Computed values

K2SmP2S7 in C2 | r2SCAN+rVV10 | electron effective mass m*: 1.40 m_0
Rh12SrSi6 in R-3m | r²SCAN | ΔEf: -0.76 eV per atom
double perovskite MoLa2LiO6 | r2SCAN+U | pressure derivative of the band gap: -20.7 meV/GPa | calculated V(dE_g/dV): 2.03 eV | calculated volume deformation potential of the minimum direct band gap: 1.24 eV | d ln M/d ln V: 0.52 | bulk modulus −V(∂P/∂V): 98.2 GPa
LuNi4Au in F-43m | r²SCAN | Lu-site Vzz: 0.00 ×10²¹ V/m² | Ni-site Vzz: 0.36 ×10²¹ V/m² | asymmetry parameter η of the Ni EFG tensor: 0.00 | absolute value of eQV_zz/h at the nickel nucleus: 1.42 MHz | highest nuclear quadrupole resonance frequency of nickel: 0.711 MHz | Au-site Vzz: 0.00 ×10²¹ V/m²